{"formula": "CaIrGe2", "sg": "Cmcm", "xc": "r2SCAN", "wavelength of the dip in reflectivity [nm]": 410, "reflectivity at the dip [%]": 35}